1. CuPdO3 (P-1, triclinic): r2SCAN+U mean spins with what they induce (Cu) 1 μB
2. Zn3MnS4 (P3m1): r2SCAN mean spins with what they induce (Mn) 4.84 μB
3. RbWBr6 (C2/c, monoclinic): r2SCAN+U+rVV10 mean spins with what they induce (W) 1 μB
4. La3FeO6 (Cmc21): r2SCAN+U mean spins with what they induce (Fe) 5 μB
5. scheelite-type RbRuO4: r2SCAN mean spins with what they induce (Ru) 0.96 μB
6. C14H14CoN8O2 (P2_1/c, monoclinic): r2SCAN+rVV10 mean spins with what they induce (Co) 3 μB
7. Fe(IO3)3 (P6_3, hexagonal): r2SCAN mean spins with what they induce (Fe) 5 μB
8. Sc2GaVO6 (R3, rhombohedral): r2SCAN+U mean spins with what they induce (V) 2 μB